{"formula": "AgBHg₂Se₄", "sg": "I-4, tetragonal", "xc": "r2SCAN", "elastic constant C44 [GPa]": 19.42, "Poisson's ratio (Hill average)": 0.372, "longitudinal speed of sound in a polycrystal [km/s]": 3.408, "transverse speed of sound in a polycrystal [km/s]": 1.540, "elastic Debye temperature [K]": 178.8}
{"formula": "hexagonal perovskite Ba₅O₁₅Ta₄", "case": "Sc_Ba (site 1 of 3), substituted fraction x = 1/5", "xc": "SevenNet-0 (machine-learned potential)", "substitution energy [eV]": 1.28}
{"formula": "InGa6P7", "sg": "R3", "xc": "rSCAN", "remark": "doubtful: it includes the strain energy of another functional's geometry", "formation energy [eV per atom]": -0.49}
{"formula": "Ga2SeS", "sg": "R3m", "case": "sheet, 1 layer", "xc": "HSE06@PBE", "remark": "doubtful", "electron affinity [eV]": 3.50}